According to HSE06 + spin-orbit coupling, HfRh3B in Pm-3m, #221 has a S_undoped(300 K) of -15 uV/K, a S_undoped(600 K) of -26 uV/K and a S_undoped(900 K) of -34 uV/K.
According to r²SCAN + spin-orbit coupling, MgGa2Se2S2 in R-3m has an undoped a-axis Seebeck coefficient at 900 K of -843 uV/K and a thermopower S (undoped, c direction, 900 K) of -1014 uV/K.
According to r²SCAN + spin-orbit coupling, As2Te2Se in R-3m, #166 (remark: The undoped crystal's own electrons and holes change the coefficient by 10 μV/K or more up to 10¹⁸ per cm³ at 600 K and up to 10¹⁹ at 900 K, and the second set's often at heavier doping and lower temperature too. Those values, of which some even have their sign reversed, hang on the gap, and on giving electrons and holes the same relaxation time. r2SCAN usually makes a gap too narrow. HSE06 gives these bands a gap of 0.61 eV) has a S_undoped(900 K) of -74 uV/K.
According to r²SCAN + spin-orbit coupling, Bi2PdO4 in P4/ncc, #130 (remark: The undoped crystal's own electrons and holes change the coefficient by 10 μV/K or more up to 10¹⁹ per cm³ at 300 K, up to 10²⁰ at 600 K and up to 10²⁰ at 900 K, and the second set's often at heavier doping and lower temperature too. Those values hang on the gap, and on giving electrons and holes the same relaxation time. r2SCAN usually makes a gap too narrow. HSE06 gives these bands a gap of 1.43 eV) has a S_undoped(300 K) of 6 uV/K.